Compound, Case, Method, Remark, Result
C_i near the interface of nitrided SiO2 with polar-face 4H-SiC, "5.6 Å into the amorphous SiO2 from interface 2, the C face, (000-1), of 4H-SiC against nitrided SiO2, bonded to 2 O + 1 Si at charge +2, bonded to 1 O + 2 Si at charge -2, Fermi level at the VBM of 4H-SiC, against graphite", HSE, one site in one model; not converged with the cell's size; not checked against measurements, formation energy (charge +2) 2.24 eV
O_i in low-density a-InGaZnO4 (ρ = 4.75 g/cm³), "at a site where it rests at charge 0 as a peroxide ion, with O bonded to Ga at 1.91 Å, In at 2.21 Å, and O bonded to Zn at 2.06 Å, In at 2.22 Å, Fermi level at the conduction band minimum, against ½O2", HISS, "a learned potential made the glass; not checked against measurements, and a related check on crystals missed; one site in one model; a lower form exists", formation energy (charge 0) 0.74 eV
hydrogen interstitial close to the amorphous La2O3/amorphous SiO2 interface, "site in a-SiO2 at 3.5 Å from interface no. 2, bound to 1 O in the +1 state and to 1 Si in the -1 state, Fermi energy at the a-La2O3 valence band edge, vs. H2 molecules", r²SCAN, one site in one model; not checked against measurements, formation energy (charge 0) 2.27 eV
Hf(CpH) adsorbed on Hf/N-terminated HfN(100), -, r2SCAN+rVV10//rev-vdW-DF2, "the same calculation in rev-vdW-DF2 missed its lab check; some starts fell apart, so it may be short-lived", "formation energy (against Hf(s), CH4(g) and H2(g)) 5.96 eV"
SiHI2(ads) on Mo3Si(110) with Si termination and a precoverage of 8.9 Si/nm², surface cell area 1.35 nm², RPBE//rev-vdW-DF2, the same calculation in rev-vdW-DF2 missed its lab check on clean surfaces; an adsorbed state may be short-lived, "formation energy (against HI(g), SiH4(g) and H2(g)) -1.16 eV; change in adsorption energy from the clean surface (positive if weaker) 0.95 eV"
SiH adsorbed on Ir(100), -, rev-vdW-DF2, this method missed its lab check, formation energy (against SiH4(g) and H2(g)) -2.98 eV
"SiH2N(CH3)2–MoSi2(110) adsorption system (tetragonal substrate, molybdenum/silicon surface termination)", -, r2SCAN+rVV10//rev-vdW-DF2, the same calculation in rev-vdW-DF2 missed its lab check, "formation energy (against CH4(g), NH3(g), SiH4(g) and H2(g)) 0.22 eV"
interstitial H near the interface of GeO2 on Ge(110), "4.8 Å into the amorphous GeO2 from interface 2, bonded to 1 O at charge +1, bonded to 1 O at charge -1, Fermi level at the VBM of Ge, against H2 molecules", r²SCAN, "one site in one model; the H stays a proton, with its electrons on the stack's own atoms; not checked against measurements", formation energy (charge 0) 1.18 eV
RuO(chd) adsorbed on Ru(10-15) precovered with 11.8 O per nm², "1.35 nm² cell, chd: 1,3-cyclohexadiene", RPBE//rev-vdW-DF2, "the same calculation in rev-vdW-DF2 missed its lab check on clean surfaces; the layer rearranges into a higher form than its reference, and a lower one may exist; an adsorbed state may be short-lived; the search may have missed a lower arrangement of the layer", "formation energy (against Ru(s), CH4(g), H2O(g) and H2(g)) 9.45 eV"
CH3N adsorbate on Pt(111), -, rev-vdW-DF2, this method missed its lab check, "formation energy (against CH4(g), NH3(g) and H2(g)) 0.76 eV"
HCOO adsorbate on the Rh(111) slab with a pre-existing adlayer of 1.3 Cp rings/nm², surface cell area 1.57 nm², optB88-vdW//rev-vdW-DF2, the same calculation in rev-vdW-DF2 missed its lab check on clean surfaces, "formation energy (against H2O(g), CH4(g) and H2(g)) 0.84 eV"
V_Si near the SiO2/Si0.75Ge0.25(001) interface (Si0.75Ge0.25 pseudomorphic to Si), "3.5 Å from interface 1 on the Si0.75Ge0.25 side, 1×Ge + 3×Si neighbours, ε_F at the Si0.75Ge0.25 VBM, vs. Si", HISS, one site in one model; a nearby site is lower; a lower state of another sort isn't counted; not checked against measurements, formation energy (charge +1) 4.61 eV; formation energy (charge -2) 6.18 eV
gallium on the aluminum site near the Al2O3/GaN(0001) interface, "3.1 Å into the amorphous Al2O3 from interface 2, the N face, (000-1), of GaN against Al2O3, at a site bonded to 4 O, Fermi level at the VBM of GaN, against α-Ga and fcc Al", HSE, one site in one model; a hybrid's energy for a metal is a doubtful reference; not checked against measurements, formation energy (charge 0) 3.17 eV
H* on Si-terminated NbSi2(10-12) with Cl preadsorbed at a coverage of 3.9 nm⁻², surface cell area 1.53 nm², RPBE//rev-vdW-DF2, the same calculation in rev-vdW-DF2 missed its lab check on clean surfaces, formation energy (against H2(g)) -0.16 eV; change in adsorption energy from the clean surface (positive if weaker) 0.15 eV
atomic C adsorbed on Al/Co-terminated CoAl(110) precovered with 6.6 Al(CH3) per nm², 0.91 nm² cell, optB88-vdW//rev-vdW-DF2, the same calculation in rev-vdW-DF2 missed its lab check on clean surfaces, formation energy (against CH4(g) and H2(g)) 2.07 eV; change in adsorption energy from the clean surface (positive if weaker) 0.56 eV
OH adsorbed on the Mo(110) surface precovered with 7.1 × 10^14 CO/cm², surface cell area 1.12 nm², optB88-vdW//rev-vdW-DF2, the same calculation in rev-vdW-DF2 missed its lab check on clean surfaces, formation energy (against H2O(g) and H2(g)) -1.54 eV; change in adsorption energy from the clean surface (positive if weaker) -0.08 eV